[r2SCAN] LaBiSnO6 (P-31c): 11 component of the elastic stiffness tensor in Voigt notation = 230 GPa, 12 component of the elastic stiffness tensor in Voigt notation = 121 GPa, 13 component of the elastic stiffness tensor in Voigt notation = 89.4 GPa, 33 component of the elastic stiffness tensor in Voigt notation = 143 GPa, 44 component of the elastic stiffness tensor in Voigt notation = 56.9 GPa, 15 component of the elastic stiffness tensor in Voigt notation = 18.0 GPa
[r2SCAN] Rh-Pt-Sn compound Rh₃PtSn₄ (Pm, no. 6): 44 component of the elastic stiffness tensor in Voigt notation = 40.7 GPa, 55 component of the elastic stiffness tensor in Voigt notation = 80.2 GPa, 66 component of the elastic stiffness tensor in Voigt notation = 95.1 GPa, 15 component of the elastic stiffness tensor in Voigt notation = 0.5 GPa, 25 component of the elastic stiffness tensor in Voigt notation = -3.3 GPa, 35 component of the elastic stiffness tensor in Voigt notation = 0.4 GPa
[r2SCAN] ordered ScGe₀.₅Si₀.₅ (P2₁/m, no. 11): 46 component of the elastic stiffness tensor in Voigt notation = 22.6 GPa
[r2SCAN] CaAgAlF₆ (calcium silver aluminum fluoride) (P-31c, no. 163): 11 component of the elastic stiffness tensor in Voigt notation = 116 GPa, 12 component of the elastic stiffness tensor in Voigt notation = 78.1 GPa, 13 component of the elastic stiffness tensor in Voigt notation = 36.9 GPa, 33 component of the elastic stiffness tensor in Voigt notation = 38.3 GPa, 44 component of the elastic stiffness tensor in Voigt notation = 14.5 GPa, 15 component of the elastic stiffness tensor in Voigt notation = 4.9 GPa
[r2SCAN+rVV10] Bi2In3S7 (Cmc21): 11 component of the elastic stiffness tensor in Voigt notation = 81.4 GPa, 12 component of the elastic stiffness tensor in Voigt notation = 41.2 GPa, 13 component of the elastic stiffness tensor in Voigt notation = 54.5 GPa, 22 component of the elastic stiffness tensor in Voigt notation = 75.5 GPa, 23 component of the elastic stiffness tensor in Voigt notation = 54.5 GPa, 33 component of the elastic stiffness tensor in Voigt notation = 94.8 GPa
[r2SCAN] ordered Ga₀.₅Al₁.₅O₃ (P-1, no. 2): 45 component of the elastic stiffness tensor in Voigt notation = -0.1 GPa, 46 component of the elastic stiffness tensor in Voigt notation = -11.2 GPa, 56 component of the elastic stiffness tensor in Voigt notation = 0.0 GPa
[r2SCAN] Zr₇As₂P₂ (Imm2, no. 44): 44 component of the elastic stiffness tensor in Voigt notation = 44.7 GPa, 55 component of the elastic stiffness tensor in Voigt notation = 86.7 GPa, 66 component of the elastic stiffness tensor in Voigt notation = 95.5 GPa
[r2SCAN] DyPtGa (Pnma): 11 component of the elastic stiffness tensor in Voigt notation = 155 GPa, 12 component of the elastic stiffness tensor in Voigt notation = 89.3 GPa, 13 component of the elastic stiffness tensor in Voigt notation = 94.0 GPa, 22 component of the elastic stiffness tensor in Voigt notation = 206 GPa, 23 component of the elastic stiffness tensor in Voigt notation = 112 GPa, 33 component of the elastic stiffness tensor in Voigt notation = 189 GPa